hybrid DFT (HSE06) run on Ca₂SbSeI₅ (C2/m) finished: calculated energy gap = 2.04 eV
DFT (r2SCAN) run on Sm₂AcV₃O₁₂ (I4₁/amd) (remark: 4f levels left out) finished: calculated energy gap = 3.37 eV
DFT (r2SCAN) run on Cs₃TaSe₆ (P1) finished: calculated energy gap = 1.42 eV
hybrid DFT (HSE06) run on PdICl (R-3) finished: calculated energy gap = 1.70 eV
hybrid DFT (HSE06) run on Mg₂PoTe (Pna2₁) finished: calculated energy gap = 2.58 eV
DFT (r2SCAN) run on VP₂ (C2/m), spin-paired calculation finished: calculated energy gap = 0.00 eV
hybrid DFT (HSE06) run on Tl2Sn3Te10 (I422) finished: calculated energy gap = 0.56 eV
hybrid DFT (HSE06) run on Tl₂SnF₆ (P-3m1) finished: calculated energy gap = 5.49 eV